Calculations on ScTa2Mn9 in R-3m with r²SCAN yield a nearest neighbours (Mn–Mn) of 2.44 Å, a nearest neighbours (Ta–Mn) of 2.85 Å and a nearest neighbours (Sc–Mn) of 2.90 Å.

Calculations on Nd3Pd5Sn5 in C2/m with r²SCAN yield a nearest neighbours (Pd–Sn) of 2.68 Å and a nearest neighbours (Nd–Pd) of 2.90 Å.

Calculations on Bi4MnSe7 in C2/m with r2SCAN+rVV10 yield a nearest neighbours (Mn–Se) of 2.58 Å and a nearest neighbours (Bi–Se) of 2.75 Å.

With r²SCAN, we obtain for MgTaOsAl in F-43m a nearest neighbours (Mg–Al) of 2.72 Å, a nearest neighbours (Mg–Ta) of 2.72 Å and a nearest neighbours (Ta–Os) of 2.72 Å.

With r2SCAN+rVV10, we obtain for BaSrCaBr6 in P-31c a nearest neighbours (Ca–Br) of 2.88 Å, a nearest neighbours (Sr–Br) of 3.03 Å and a nearest neighbours (Ba–Br) of 3.21 Å.

Calculations on Mn3Zn7 in C2/m with r²SCAN yield a nearest neighbours (Mn–Zn) of 2.64 Å and a nearest neighbours (Zn–Zn) of 2.65 Å.

Calculations on K3Sc2AlSe6 in C2/m with r2SCAN+rVV10 yield a nearest neighbours (Al–Se) of 2.61 Å, a nearest neighbours (Sc–Se) of 2.73 Å and a nearest neighbours (K–Se) of 3.20 Å.

With r²SCAN, we obtain for Sr2Pd3InAs4 in P-4m2 a nearest neighbours (Pd–As) of 2.51 Å, a nearest neighbours (In–As) of 2.75 Å and a nearest neighbours (Sr–As) of 3.35 Å.